Compound, Case, Functional, Remark, (+1/0) charge transition level above the VBM of GaAs [eV]
a Ga vacancy near the interface of Al2O3 on Ga-terminated GaAs(001), "6.1 Å into the GaAs from interface 1, the upper cation-terminated (001) face of GaAs against Al2O3, at a site bonded to 4 As", TASK, one site in one model; a metastable level in HSE06; the defect moves or rebonds away from this site; not converged with the cell's size; the same calculation in HSE06 missed its lab check, 0.83